DFT results

Calculations on boron trapped by the carbon vacancy in niobium carbide in Fm3̄m, no. 225 (B adjacent to 6 Nb) with r²SCAN yield a ħω_min of the three B normal modes (frozen host) of 78 meV, an energy quantum of the second-highest of the three localised boron vibrations with the host held fixed of 78 meV and a ħω_max of the three B modes (fixed host) of 78 meV.